We ran DD-r2SCAN + one-dimensional multiphonon theory with HSE06 coupling on nickel on the indium site in bixbyite In2O3 [Ia-3, no. 206] (In site with O coordination number 6 and average bond distance 2.18 Å, supercell moment 0 μB for charge +1, 1 μB for charge 0) (remark: a lower electronic state was found; from an extrapolated curve; other routes probably dominate; depends on where the coupling is taken; such values missed their lab check badly, and real capture can be far faster) and found that its electron capture cross-section σ_n at room temperature via direct multiphonon emission, defect charge q = +1 before capture is 3.5e-18 cm².

We ran r2SCAN + one-dimensional multiphonon theory with HSE06 coupling on cadmium on the silicon site in β-Si3N4 [P6_3/m, no. 176] (spin magnetic moments of 2 and 1 μB in charge states 0 and -1, respectively) (remark: the spin is unsure; from an extrapolated curve; near or past the s-wave limit, so it only shows fast capture; such values missed their lab check badly, and real capture can be far faster) and found that its hole capture cross section by direct multiphonon emission at room temperature for the defect in charge state -1 is 4.8e-13 cm².